DFT results

Compound & Symmetry & Case & Functional & Remark & Result \\
\hline
double perovskite Ba$_2$NiWO$_6$ & - & - & r²SCAN & - & density 7.74 g/cm³; energy above competing phases -30 meV/atom; cohesive energy 5.98 eV/atom \\
Pd$_{21}$Ge$_8$ (palladium germanide) & I4$_1$/a & (101)-oriented surface & r²SCAN+rVV10 & - & work function 4.75 eV \\
KCu$_6$P$_2$ (potassium copper phosphide) & P4/mmm & - & r²SCAN & - & magnetic moment 0.00 μB per atom \\
CaSc$_3$Ni$_8$ intermetallic & R3m & - & r²SCAN & - & density 6.49 g/cm³; energy above competing phases 20 meV/atom; cohesive energy 4.66 eV/atom; states at Fermi level 0.61 per eV per atom \\
CaRu$_2$O$_6$ (calcium ruthenium oxide) & P-31m & (0001)-oriented surface & r²SCAN & may be polar & surface energy 1.16 J/m² \\
Ag$_2$CdGeTe$_2$Se$_2$ & C2 & - & r²SCAN & - & density 5.76 g/cm³; energy above competing phases 19 meV/atom; cohesive energy 2.82 eV/atom \\
Sr4ZrN4 & P-1 & - & perturbation theory (r²SCAN) & - & electronic permittivity, as AMSET was given it 5.6 \\
Ba$_3$Mo$_2$O$_8$ (barium molybdenum oxide) & C2 & - & r²SCAN+U & - & largest atomic moment 0.42 μB; magnetisation 0.00 T; lead of parallel spins over the best other order -1 meV per magnetic atom \\
In3VO6 & Ia-3 & - & r²SCAN & - & magnetic moment 0.00 μB per atom \\
Pd$_8$GeTe$_2$ & R3c & - & r²SCAN & - & shear modulus 29 GPa; Young's modulus 81 GPa \\
alpha-ThSi2-type LaGe$_2$ & - & - & GGA-PBEsol & - & resistivity at 300 K of a square wire 8 nm wide 35.7 μΩ cm \\
SnSe3 & P21/m & (101) surface & r²SCAN+rVV10 & - & surface energy 0.24 J/m² \\